At the RPBE//rev-vdW-DF2 level, PF3-precovered Ru(0001) (2.9 PF3 per nm²) with adsorbed (CH3)3CNH2 (supercell area of 1.02 nm²) (remark: the same calculation in rev-vdW-DF2 missed its lab check on clean surfaces) shows an adsorption energy E_ads (negative = bound) of -0.30 eV and a change in adsorbate binding energy from the clean surface (positive = weakened, negative = strengthened) of 0.01 eV.

At the r²SCAN+rVV10 level, perovskite BaZrO3 with 1 Zn for Zr and 1 O vacancy in 8 formula units (lowest arrangement found, stress-free, space group Cm) (remark: not checked against measurements; its symmetry isn't settled) shows an average Ba–ligand bond length of 2.946 Å, a smallest nearest-neighbor distance around Ba of 2.866 Å, a Ba effective coordination number of 11.3, a maximum displacement d_max of Ba from its ideal site of 0.12 Å, an average Zr–ligand bond length of 2.086 Å and a smallest nearest-neighbor distance around Zr of 1.904 Å.